Calculated properties

## SnSi5 (tin silicide) (P21/m)
r2SCAN meta-GGA results
orientationally averaged effective hole mass (harmonic average): 0.242 m₀

## MgZnO2 (magnesium zinc oxide) (Pm), +2.25% [001]/[010] shear strain
GLLB-SC results
remark: doubtful
orientationally averaged effective hole mass (harmonic average): 0.992 m₀